DFT results

Formula, System, Method, Remark, ΔE_uptake of the ligand [eV]
"fluorinated m-HfO2(-111), F areal density 18.3 × 10¹⁴ cm⁻²", "reaction HfBr3* + F* + HBr(g) → HfBr4* + HF(g) at a top Hf atom (originally bonded to already come out onto the surface, 6.3 Å from its site, and has 6 F), in a rebuilt form of the surface, 1.31 nm² cell", ωB97M-V//r2SCAN+rVV10, "not checked against measurements; a state may be metastable; the surface has many rebuilt forms, and lower ones may exist; the surface is metastable, as it has a lower form", 0.50
"fluorinated α-Al2O3(0001), with 15.3 F per nm²", "reaction Al(C2H5)* + F* + C2H6(g) → Al(C2H5)2* + HF(g) at a top Al atom (originally bonded to 3 O and 3 F), 1.37 nm² cell", HSE06-D3(BJ)//r2SCAN+rVV10, not checked against measurements, 3.34
LaF3(0001), "reaction La(OiPr)* + F* + iPrOH(g) → La(OiPr)2* + HF(g) at a top La atom (originally bonded to 9 F), 1.33 nm² cell", rev-vdW-DF2//r2SCAN+rVV10, not checked against measurements, 0.41
CuCl2(001), "reaction Cu* + Cl* + CH4(g) → Cu(CH3)* + HCl(g) at a top Cu atom (originally bonded to 4 Cl), 1.67 nm² cell", r2SCAN+rVV10, "not checked against measurements; a lower magnetic state may exist; a state may be metastable; an electron also moves, which the equation doesn't show; its electronic state is in doubt", 1.77